| compound | symmetry | case | theory | remark | result |
|---|---|---|---|---|---|
| intermetallic WMo2Ru2 | Fmm2 | - | SevenNet-l3i5 (machine-learned potential) | - | max. Γ phonon freq. (computed cell) 208.1 cm^-1 |
| magnesium cadmium carbide (Mg3Cd5C4) | P-43m | - | LDA | - | max. Γ phonon freq. (computed cell) 482.4 cm^-1 |
| KNaH4N2 | Pm | - | PBEsol | - | max. Γ phonon freq. (computed cell) 3375 cm^-1 |
| Nb3CuAg | I4mm | - | PET-OMat-S (machine-learned potential) | - | max. Γ phonon freq. (computed cell) 237.6 cm^-1; ΔE_mix vs. I4/mmm Nb3Cu2 and I4/mmm Nb3Ag2 8.427 meV atom⁻¹ |
| MgCdSe2 | P-4m2 | - | r²SCAN | - | max. Γ phonon freq. (computed cell) 288.4 cm^-1; ΔE_mix vs. F-43m MgSe and F-43m CdSe 1.593 meV atom⁻¹ |
| AgNaSeTe2 | C2/c | - | PBEsol | - | max. Γ phonon freq. (computed cell) 178.9 cm^-1 |
| calcium bromide | Fm-3m | - | r²SCAN | - | max. Γ phonon freq. (computed cell) 199.4 cm^-1 |
| Ca5SrGe2O2 | I4/mmm | - | r²SCAN | - | max. Γ phonon freq. (computed cell) 409.8 cm^-1 |
| KCdSbBr3Cl3 | P1 | - | r²SCAN | - | max. Γ phonon freq. (computed cell) 226.6 cm^-1; ΔE_mix vs. P312 KCdSbCl6 and P312 KCdSbBr6 -0.676 meV atom⁻¹ |
| PoTeSe4 | C2 | - | LDA | doubtful: it relaxed to a cell whose proportions differ from the given one's by over 8% | max. Γ phonon freq. (computed cell) 172.3 cm^-1 |
| SrH2Se2 | C2/m | - | HSE06+D3(BJ) | - | max. Γ phonon freq. (computed cell) 2438 cm^-1 |
| intermetallic Cu4In3AuSn4 | I-42m | - | SevenNet-0 (machine-learned potential) | - | max. Γ phonon freq. (computed cell) 169.5 cm^-1; ΔE_mix vs. P42/mmc CuInSn and P42/mmc CuAuSn -1.106 meV atom⁻¹ |
| Cd2Sn2As2BiSb | C2 | - | LDA | - | max. Γ phonon freq. (computed cell) 206.5 cm^-1 |
| tricopper arsenide | Pm-3m | - | r²SCAN | - | max. Γ phonon freq. (computed cell) 337.3 cm^-1 |
| indium monoselenide | C2/m | - | PET-OMat-S+D3(BJ) (machine-learned potential) | - | max. Γ phonon freq. (computed cell) 225.7 cm^-1 |
| H3SI | R3m | - | HSE06+D3 | - | max. Γ phonon freq. (computed cell) 2307 cm^-1 |
| zirconium tin oxide (ZrSnO4) | I41/a | - | r²SCAN | - | max. Γ phonon freq. (computed cell) 724.8 cm^-1 |
| zinc tin antimonide | I-42d | - | PBEsol | - | max. Γ phonon freq. (computed cell) 201.4 cm^-1 |
| L12 Au3Pt | - | - | PET-OMAD-S (machine-learned potential) | - | max. Γ phonon freq. (computed cell) 167.8 cm^-1 |
| strontium arsenide | P-3m1 | - | PBEsol | - | max. Γ phonon freq. (computed cell) 166.8 cm^-1 |
| YHSeS | Pm | - | HSE06+D3 | - | max. Γ phonon freq. (computed cell) 2673 cm^-1; ΔE_mix vs. Pmn21 YHSe2 and Pmn21 YHS2 9.158 meV atom⁻¹ |
| wolframite-type indium vanadate | - | - | PBEsol | - | max. Γ phonon freq. (computed cell) 804.8 cm^-1 |
| intermetallic TaNbNi2Ga2 | P-4m2 | - | SevenNet-l3i5 (machine-learned potential) | - | max. Γ phonon freq. (computed cell) 259.2 cm^-1; ΔE_mix vs. F-43m TaNiGa and F-43m NbNiGa -2.104 meV atom⁻¹ |
| ZrSn3O8 | Cm | - | PET-OMat-S+D3(BJ) (machine-learned potential) | - | max. Γ phonon freq. (computed cell) 851.0 cm^-1; ΔE_mix vs. C2/m SnO2 and C2/m ZrO2 -0.889 meV atom⁻¹ |
| intermetallic MnV2 | I41/amd | - | SevenNet-0 (machine-learned potential) | - | max. Γ phonon freq. (computed cell) 290.7 cm^-1 |
| Bi2O2S | Pnnm | at 16 GPa | r²SCAN | - | max. Γ phonon freq. (computed cell) 599.4 cm^-1 |
| MgK2ZnH2F4 | I4/mmm | - | LDA | - | max. Γ phonon freq. (computed cell) 1773 cm^-1 |
| I2Cl | P1 | - | rVV10 | - | max. Γ phonon freq. (computed cell) 286.0 cm^-1 |
| potassium iodide (KI2) | P-1 | - | PBEsol | - | max. Γ phonon freq. (computed cell) 165.5 cm^-1 |
| Ag2ZnSiSTe3 | Cm | - | HSE06 | - | max. Γ phonon freq. (computed cell) 452.1 cm^-1 |
| YSc2Cu3O6 | C2/m | - | AM05 | - | max. Γ phonon freq. (computed cell) 682.0 cm^-1; ΔE_mix vs. R-3m ScCuO2 and R-3m YCuO2 11.84 meV atom⁻¹ |
| intermetallic Cu3Co | Pm-3m | - | EAM (force field) | - | max. Γ phonon freq. (computed cell) 291.8 cm^-1 |